CoAl2 (I4/mmm, tetragonal) by DFT-LDA -> density of states N(E) averaged over approximately E_F ± 0.2 eV 0.472 states/eV per atom, Fermi-surface average of v_F 3.328 10⁵ m/s, Hill shear modulus 76.38 GPa, Hill Young's modulus E_H 197.7 GPa, ν (Hill average) 0.294
Sn2Ge2SSe3 (I4/mmm, tetragonal), P = 1 GPa by DFT (PBEsol) -> cell volume per atom 23.0 Å³/atom